Simulation summary

| crystal | space group | system | method | result |
|---|---|---|---|---|
| wurtzite-derived Mg2SbN3 | Cmc21 | - | AMSET without the carriers' screening of phonons (r²SCAN's bands fitted to HSE06's, with spin-orbit coupling) | mobility of holes at 900 K by AMSET 2 cm²/(V s); peak power factor with holes at 900 K by AMSET 4.4 μW/(cm K²); Seebeck coefficient with 10¹⁹ holes per cm³ at 900 K by AMSET 517 μV/K; peak figure of merit with holes at 900 K for an assumed lattice 0.32; mobility of holes at 900 K by AMSET along the second-best axis 1 cm²/(V s); rate at which polar phonons scatter holes in the pure crystal at 900 K 303.7 per ps |
| In2 Se2 Te1 | I4₁md, no. 109 | - | AMSET without the carriers' screening of phonons (r²SCAN's bands fitted to HSE06's, with spin-orbit coupling) | mobility of holes at 900 K by AMSET 2 cm²/(V s); peak power factor with holes at 900 K by AMSET 1.6 μW/(cm K²); Seebeck coefficient with 10¹⁹ holes per cm³ at 900 K by AMSET 447 μV/K; peak figure of merit with holes at 900 K for an assumed lattice 0.14; mobility of holes at 900 K by AMSET along the second-best axis 2 cm²/(V s); rate at which polar phonons scatter holes in the pure crystal at 900 K 422.5 per ps |
| S3 Sb1 Sc1 | P2₁/m, no. 11 | - | AMSET without the carriers' screening of phonons (r²SCAN's bands fitted to HSE06's, with spin-orbit coupling) | mobility of holes at 900 K by AMSET 5 cm²/(V s); peak power factor with holes at 900 K by AMSET 6.2 μW/(cm K²); Seebeck coefficient with 10¹⁹ holes per cm³ at 900 K by AMSET 442 μV/K; peak figure of merit with holes at 900 K for an assumed lattice 0.44; mobility of holes at 900 K by AMSET along the second-best axis 6 cm²/(V s); rate at which polar phonons scatter holes in the pure crystal at 900 K 330.0 per ps |
| Co2Si-type distrontium germanide | - | - | AMSET without the carriers' screening of phonons (r²SCAN's bands fitted to HSE06's, with spin-orbit coupling) | mobility of holes at 900 K by AMSET 4 cm²/(V s); peak power factor with holes at 900 K by AMSET 4.5 μW/(cm K²); Seebeck coefficient with 10¹⁹ holes per cm³ at 900 K by AMSET 422 μV/K; peak figure of merit with holes at 900 K for an assumed lattice 0.36; mobility of holes at 900 K by AMSET along the second-best axis 4 cm²/(V s); rate at which polar phonons scatter holes in the pure crystal at 900 K 320.9 per ps |
| diopside-type CaMgGe₂O₆ | - | - | AMSET without the carriers' screening of phonons (r²SCAN's bands fitted to HSE06's, with spin-orbit coupling) | mobility of holes at 900 K by AMSET 0.0 cm²/(V s); peak power factor with holes at 900 K by AMSET 1.1 μW/(cm K²); Seebeck coefficient with 10¹⁹ holes per cm³ at 900 K by AMSET 587 μV/K; peak figure of merit with holes at 900 K for an assumed lattice 0.09; mobility of holes at 900 K by AMSET along the second-best axis 0.0 cm²/(V s); rate at which polar phonons scatter holes in the pure crystal at 900 K 1418.6 per ps |
| CaCd2O3 | Immm | temperature: 900, carriers: holes, doping: 19 | AMSET, without screening, in r²SCAN with spin-orbit coupling | mobility of holes at 900 K by AMSET 1 cm²/(V s); Seebeck coefficient with 10¹⁹ holes per cm³ at 900 K by AMSET 643 μV/K; peak power factor with holes at 900 K by AMSET 11.8 μW/(cm K²) |
| Ba1 S3 Te1 | Pnma, no. 62 | - | AMSET without the carriers' screening of phonons (r²SCAN's bands fitted to HSE06's, with spin-orbit coupling) | mobility of holes at 900 K by AMSET 1 cm²/(V s); peak power factor with holes at 900 K by AMSET 3.8 μW/(cm K²); Seebeck coefficient with 10¹⁹ holes per cm³ at 900 K by AMSET 560 μV/K; peak figure of merit with holes at 900 K for an assumed lattice 0.30; mobility of holes at 900 K by AMSET along the second-best axis 1 cm²/(V s); rate at which polar phonons scatter holes in the pure crystal at 900 K 885.4 per ps |
| ordered ZnSe₀.₈S₀.₂ | R3m, no. 160 | temperature: 900, carriers: holes, doping: 19 | AMSET, without screening, in r²SCAN with spin-orbit coupling | mobility of holes at 900 K by AMSET 6 cm²/(V s); Seebeck coefficient with 10¹⁹ holes per cm³ at 900 K by AMSET 454 μV/K; peak power factor with holes at 900 K by AMSET 10.3 μW/(cm K²) |
| Ag1 In1 S5 Zn3 | P1, no. 1 | - | AMSET without the carriers' screening of phonons (r²SCAN's bands fitted to HSE06's, with spin-orbit coupling) | mobility of holes at 900 K by AMSET 2 cm²/(V s); peak power factor with holes at 900 K by AMSET 5.0 μW/(cm K²); Seebeck coefficient with 10¹⁹ holes per cm³ at 900 K by AMSET 516 μV/K; peak figure of merit with holes at 900 K for an assumed lattice 0.39; mobility of holes at 900 K by AMSET along the second-best axis 2 cm²/(V s); rate at which polar phonons scatter holes in the pure crystal at 900 K 390.4 per ps |
| Be1 Na1 Sb1 | P6₃/mmc, no. 194 | - | AMSET without the carriers' screening of phonons (r²SCAN's bands fitted to HSE06's, with spin-orbit coupling) | mobility of holes at 900 K by AMSET 26 cm²/(V s); peak power factor with holes at 900 K by AMSET 20.1 μW/(cm K²); Seebeck coefficient with 10¹⁹ holes per cm³ at 900 K by AMSET 384 μV/K; peak figure of merit with holes at 900 K for an assumed lattice 0.78; mobility of holes at 900 K by AMSET along the second-best axis 38 cm²/(V s); rate at which polar phonons scatter holes in the pure crystal at 900 K 160.0 per ps |
| MgHgSeS | P3m1 | temperature: 900, carriers: holes, doping: 19 | AMSET, without screening, in r²SCAN with spin-orbit coupling | mobility of holes at 900 K by AMSET 2 cm²/(V s); Seebeck coefficient with 10¹⁹ holes per cm³ at 900 K by AMSET 543 μV/K; peak power factor with holes at 900 K by AMSET 8.7 μW/(cm K²) |
| Ba4 O6 Ti1 | R3̄c, no. 167 | - | AMSET without the carriers' screening of phonons (r²SCAN's bands fitted to HSE06's, with spin-orbit coupling) | mobility of holes at 900 K by AMSET 0.0 cm²/(V s); peak power factor with holes at 900 K by AMSET 1.0 μW/(cm K²); Seebeck coefficient with 10¹⁹ holes per cm³ at 900 K by AMSET 505 μV/K; peak figure of merit with holes at 900 K for an assumed lattice 0.08; mobility of holes at 900 K by AMSET along the second-best axis 0.0 cm²/(V s); rate at which polar phonons scatter holes in the pure crystal at 900 K 1182.8 per ps |
| Ag2 Cd1 Si1 Te4 | I4̄2m, no. 121 | temperature: 900, bands: hse06, carriers: holes, doping: 19 | AMSET without the carriers' screening of phonons (r²SCAN's bands fitted to HSE06's, with spin-orbit coupling) | mobility of holes at 900 K by AMSET 20 cm²/(V s); mobility of holes at 900 K by AMSET along the second-best axis 20 cm²/(V s); share of polar phonons in the pure crystal's scattering of holes at 900 K 91 %; rate at which polar phonons scatter holes in the pure crystal at 900 K 115.8 per ps; mobility with 10¹⁹ holes per cm³ at 900 K by AMSET 18 cm²/(V s); conductivity with 10¹⁹ holes per cm³ at 900 K by AMSET 28 S/cm |
| orthorhombic MgGeN2 | Pna21 | - | AMSET without the carriers' screening of phonons (r²SCAN's bands fitted to HSE06's, with spin-orbit coupling) | mobility of holes at 900 K by AMSET 2 cm²/(V s); peak power factor with holes at 900 K by AMSET 4.1 μW/(cm K²); Seebeck coefficient with 10¹⁹ holes per cm³ at 900 K by AMSET 517 μV/K; peak figure of merit with holes at 900 K for an assumed lattice 0.32; mobility of holes at 900 K by AMSET along the second-best axis 1 cm²/(V s); rate at which polar phonons scatter holes in the pure crystal at 900 K 336.7 per ps |
| La2 Pb1 S4 | I4̄2d, no. 122 | - | AMSET without the carriers' screening of phonons (r²SCAN's bands fitted to HSE06's, with spin-orbit coupling) | mobility of holes at 900 K by AMSET 2 cm²/(V s); peak power factor with holes at 900 K by AMSET 7.5 μW/(cm K²); Seebeck coefficient with 10¹⁹ holes per cm³ at 900 K by AMSET 572 μV/K; peak figure of merit with holes at 900 K for an assumed lattice 0.58; mobility of holes at 900 K by AMSET along the second-best axis 2 cm²/(V s); rate at which polar phonons scatter holes in the pure crystal at 900 K 659.2 per ps |
| HgIn4P4S | R3m | - | AMSET without the carriers' screening of phonons (r²SCAN's bands fitted to HSE06's, with spin-orbit coupling) | mobility of holes at 900 K by AMSET 10 cm²/(V s); peak power factor with holes at 900 K by AMSET 19.6 μW/(cm K²); Seebeck coefficient with 10¹⁹ holes per cm³ at 900 K by AMSET 474 μV/K; peak figure of merit with holes at 900 K for an assumed lattice 0.85; mobility of holes at 900 K by AMSET along the second-best axis 12 cm²/(V s); rate at which polar phonons scatter holes in the pure crystal at 900 K 202.9 per ps |
| Ag2 Be1 Si1 Te4 | I4̄2m, no. 121 | temperature: 900, bands: hse06, carriers: holes, doping: 19 | AMSET without the carriers' screening of phonons (r²SCAN's bands fitted to HSE06's, with spin-orbit coupling) | mobility of holes at 900 K by AMSET 31 cm²/(V s); mobility of holes at 900 K by AMSET along the second-best axis 34 cm²/(V s); share of polar phonons in the pure crystal's scattering of holes at 900 K 90 %; rate at which polar phonons scatter holes in the pure crystal at 900 K 84.4 per ps; mobility with 10¹⁹ holes per cm³ at 900 K by AMSET 25 cm²/(V s); conductivity with 10¹⁹ holes per cm³ at 900 K by AMSET 40 S/cm |
| Mg2 N3 P1 | Cmc2₁, no. 36 | - | AMSET without the carriers' screening of phonons (r²SCAN's bands fitted to HSE06's, with spin-orbit coupling) | mobility of holes at 900 K by AMSET 3 cm²/(V s); peak power factor with holes at 900 K by AMSET 6.3 μW/(cm K²); Seebeck coefficient with 10¹⁹ holes per cm³ at 900 K by AMSET 515 μV/K; peak figure of merit with holes at 900 K for an assumed lattice 0.43; mobility of holes at 900 K by AMSET along the second-best axis 2 cm²/(V s); rate at which polar phonons scatter holes in the pure crystal at 900 K 434.1 per ps |
| ordered CuGaSe₀.₅S₁.₅ | C2, no. 5 | - | AMSET without the carriers' screening of phonons (r²SCAN's bands fitted to HSE06's, with spin-orbit coupling) | mobility of holes at 900 K by AMSET 11 cm²/(V s); peak power factor with holes at 900 K by AMSET 28.2 μW/(cm K²); Seebeck coefficient with 10¹⁹ holes per cm³ at 900 K by AMSET 525 μV/K; peak figure of merit with holes at 900 K for an assumed lattice 1.23; mobility of holes at 900 K by AMSET along the second-best axis 11 cm²/(V s); rate at which polar phonons scatter holes in the pure crystal at 900 K 158.0 per ps |
| Hf1 S3 Sn1 | Pnma, no. 62 | - | AMSET without the carriers' screening of phonons (r²SCAN's bands fitted to HSE06's, with spin-orbit coupling) | mobility of holes at 900 K by AMSET 4 cm²/(V s); peak power factor with holes at 900 K by AMSET 3.6 μW/(cm K²); Seebeck coefficient with 10¹⁹ holes per cm³ at 900 K by AMSET 418 μV/K; peak figure of merit with holes at 900 K for an assumed lattice 0.28; mobility of holes at 900 K by AMSET along the second-best axis 4 cm²/(V s); rate at which polar phonons scatter holes in the pure crystal at 900 K 434.7 per ps |
| ordered HgGe₀.₅Si₀.₅P₂ | I4̄, no. 82 | - | AMSET without the carriers' screening of phonons (r²SCAN's bands fitted to HSE06's, with spin-orbit coupling) | mobility of holes at 900 K by AMSET 28 cm²/(V s); peak power factor with holes at 900 K by AMSET 36.7 μW/(cm K²); Seebeck coefficient with 10¹⁹ holes per cm³ at 900 K by AMSET 460 μV/K; peak figure of merit with holes at 900 K for an assumed lattice 1.43; mobility of holes at 900 K by AMSET along the second-best axis 26 cm²/(V s); rate at which polar phonons scatter holes in the pure crystal at 900 K 98.1 per ps |
| ordered In₀.₅Al₀.₅Sb | I4̄2d, no. 122 | temperature: 900, bands: hse06, carriers: holes, doping: 19 | AMSET without the carriers' screening of phonons (r²SCAN's bands fitted to HSE06's, with spin-orbit coupling) | mobility of holes at 900 K by AMSET 89 cm²/(V s); mobility of holes at 900 K by AMSET along the second-best axis 86 cm²/(V s); share of polar phonons in the pure crystal's scattering of holes at 900 K 82 %; rate at which polar phonons scatter holes in the pure crystal at 900 K 39.3 per ps; mobility with 10¹⁹ holes per cm³ at 900 K by AMSET 69 cm²/(V s); conductivity with 10¹⁹ holes per cm³ at 900 K by AMSET 110 S/cm |
| Ge1 O3 Sn1 | R3̄, no. 148 | - | AMSET without the carriers' screening of phonons (r²SCAN's bands fitted to HSE06's, with spin-orbit coupling) | mobility of holes at 900 K by AMSET 10 cm²/(V s); peak power factor with holes at 900 K by AMSET 2.8 μW/(cm K²); Seebeck coefficient with 10¹⁹ holes per cm³ at 900 K by AMSET 323 μV/K; peak figure of merit with holes at 900 K for an assumed lattice 0.21; mobility of holes at 900 K by AMSET along the second-best axis 9 cm²/(V s); rate at which polar phonons scatter holes in the pure crystal at 900 K 329.7 per ps |
| Ge2 O6 Ti1 | C2/c, no. 15 | - | AMSET without the carriers' screening of phonons (r²SCAN's bands fitted to HSE06's, with spin-orbit coupling) | mobility of holes at 900 K by AMSET 0.0 cm²/(V s); peak power factor with holes at 900 K by AMSET 1.6 μW/(cm K²); Seebeck coefficient with 10¹⁹ holes per cm³ at 900 K by AMSET 615 μV/K; peak figure of merit with holes at 900 K for an assumed lattice 0.14; mobility of holes at 900 K by AMSET along the second-best axis 0.0 cm²/(V s); rate at which polar phonons scatter holes in the pure crystal at 900 K 981.3 per ps |